Calculated properties

When the bound Cl–vacancy pair, with the vacancy on the Al site, in TiAl3 (titanium trialuminide) (#139) (most stable Al vacancy site, Cl with 4 Ti and 8 Al neighbors) is calculated with r2SCAN meta-GGA, the shortest Cl-Ti interatomic distance is 2.55 angstrom, the shortest Cl-Al interatomic distance is 2.99 angstrom and the off-centre distance of chlorine from the closest ideal aluminum site (vacated) is 0.00 angstrom.